Simulation summary

At the r2SCAN with HSE06 band edges level, a vacant calcium site (VCa) in ordered Sr2.5Ca0.5AlO4F in Fmm2 (under the most favorable growth conditions for the defect) shows a ΔEf(q = +1) with the Fermi energy at the VBM of 2.97 eV, a ΔEf(q = -1) with the Fermi energy at the VBM of 3.37 eV and a ΔEf(q = -2) with the Fermi energy at the VBM of 4.84 eV. At the r2SCAN with HSE06 band edges level, a copper antisite on the sodium site (CuNa) in ZrCuNaS3 in Cmcm (under the most favorable growth conditions for the defect) shows a ΔEf(q = 0) with the Fermi energy at the VBM of 0.17 eV. At the r2SCAN with HSE06 band edges level, a chlorine substitutional on oxygen (Cl_O) in zircon-type VLaO4 (under the most favorable growth conditions for the defect) shows a ΔEf(q = +1) with the Fermi energy at the VBM of -1.26 eV and a ΔEf(q = 0) with the Fermi energy at the VBM of 1.88 eV. According to r2SCAN with HSE06 band edges, a nickel substitutional on zinc (NiZn) in Al10ZnO16 in R3m (under the most favorable growth conditions for the defect) (remark: further charges may be stable) has a ΔEf(q = +1) with the Fermi energy at the VBM of -1.41 eV, a ΔEf(q = 0) with the Fermi energy at the VBM of 0.45 eV, a ΔEf(q = -1) with the Fermi energy at the VBM of 5.61 eV and a ΔEf(q = -2) with the Fermi energy at the VBM of 12.41 eV.